r2SCAN on HSE06 geometries run on α-Al₂O₃ in R3̄c, complex formed by a F-on-O substitution and a Mg-on-Al substitution, charge -1, spin 1/2, about C1 symmetry, nucleus: O with 4 Al at 1.85 to 2.02 Å, 2.02 Å from the atom with the most spin (remark: this charge is never the stable one) finished: CQ(¹⁷O) = 2.33 MHz, integrated spin magnetization in the atom's Voronoi volume = 0.046 electrons
r2SCAN ΔSCF run on wurtzite AlN in P6₃mc, complex formed by a Si-on-Al substitution and a Zn-on-Al substitution, charge 0, atom: N with 1 Si at 1.73 Å, 2 Al at 1.89 to 1.90 Å and 1 Zn at 2.08 Å, 1.7 Å from the defect (remark: such values missed their lab check) finished: N 1s core-level shift relative to the perfect crystal = 0.24 eV, N 1s BE shift due to initial-state effects, relative to the perfect lattice = 0.35 eV, screening contribution to the N 1s binding-energy shift with respect to the pristine crystal = -0.11 eV
HSE06 ΔSCF on r2SCAN+rVV10 geometries run on bare Cu2O(111), C atom (in C2H5; bonded to 3 H and C) of reacted GaEt3 (split into C4H10Ga (on O) and C2H5CuO (with CuO from the slab, with no bond to the surface)), coverage 0.81 per nm² (remark: not checked against measurements; another termination may be more stable; the surface is metastable, as it has a lower form; includes a rearrangement of the slab; other products may be lower) finished: C 1s core-level shift with respect to C bound to 3 H and one C in gas-phase triethylgallium = -0.73 eV
r2SCAN ΔSCF on r2SCAN+rVV10 geometries run on OH-terminated α-cristobalite SiO₂(101) bearing 4.9 single Si–OH groups per square nanometer, C atom (bonded to H, 2 C and La; one of 15 alike) of intact adsorbed LaCp3, θ = 0.61 nm⁻² (remark: not checked against measurements) finished: initial-state part of the C 1s shift (relative to C bonded to H, 2 C and La in gaseous LaCp3) = 0.02 eV